Simulation summary

With DFT-PBEsol, we obtain for a neutral Fe-on-P antisite in Fe3P (space group I-4) (32-atom cell) an average displacement of first-nearest-neighbor atoms away from the defect site of 0.004 Å and a largest host-atom relaxation distance of 0.055 Å.
Calculations on neutral antisite tantalum on the titanium sublattice (Ta_Ti) (next to 12 Al) in Al5TaTi2 (space group P4/mmm) (32 atoms per supercell) with DFT-PBEsol yield an average displacement of first-nearest-neighbor atoms away from the defect site of 0.004 Å and a largest host-atom relaxation distance of 0.036 Å.
Calculations on a neutral nitrogen vacancy defect (v_N) in CNTi2 (space group R-3m) (32 atoms per supercell) with DFT-r2SCAN yield an average displacement of first-nearest-neighbor atoms away from the defect site of 0.057 Å and a largest host-atom relaxation distance of 0.064 Å.
With DFT-r2SCAN, we obtain for neutral antisite yttrium on the magnesium sublattice (Y_Mg) (site 1 of 2) in C14 Mg2Y (space group P6_3/mmc) (36 atoms per supercell) (remark: doubtful: the result may have an error that comes from the set-up or the analysis) an average displacement of first-nearest-neighbor atoms away from the defect site of 0.088 Å.
Calculations on neutral antisite gallium on the indium sublattice (Ga_In) in ordered In0.5Ga0.5S0.5Se0.5 (space group P-6m2) (32 atoms per supercell) with PBE+D3(BJ) yield an average displacement of first-nearest-neighbor atoms away from the defect site of -0.137 Å and a largest host-atom relaxation distance of 0.171 Å.
Calculations on a neutral Bi vacancy (site 1 of 2) in Bi2TiWO8 (space group C2) (24-atom cell) with DFT-PBE yield an average displacement of first-nearest-neighbor atoms away from the defect site of 0.213 Å and a largest host-atom relaxation distance of 0.462 Å.
Calculations on neutral antisite aluminum on the titanium sublattice (Al_Ti) (site 1 of 2) in Al8RuTaTi2 (space group Amm2) (36 atoms per supercell) with DFT-PBE yield an average displacement of first-nearest-neighbor atoms away from the defect site of -0.004 Å and a largest host-atom relaxation distance of 0.064 Å.
Calculations on a neutral oxygen vacancy defect (v_O) (site 3 of 4) in F2Fe2O8STe (space group C2) (28 atoms per supercell) with DFT-PBEsol yield an average displacement of first-nearest-neighbor atoms away from the defect site of -0.021 Å and a largest host-atom relaxation distance of 0.286 Å.